Simulation summary

According to DFT (PBEsol), Al3SbAs2 (I-4m2) has a lowest optical phonon at the zone centre (negative if imaginary) of 67.94 cm⁻¹.

Measurements on unstrained SiO2 (quartz, P3121) find a refractive index of 1.553 (at 589.3 nm, 293 K) and a size of the birefringence of 0.009 (approximate value). Measurements on unstrained SiO2 (α-quartz, P3121) find an electronic permittivity of 2.4. According to DFT (PBE), quartz (SiO2) (P3_221) (+2% (0001) biaxial strain) has a lowest optical phonon at the zone centre (negative if imaginary) of 95.62 cm⁻¹, a mean electronic relative permittivity of 2.376, a long-wavelength refractive index (mean over directions) of 1.541 and a birefringence (extraordinary less ordinary index) of 0.001.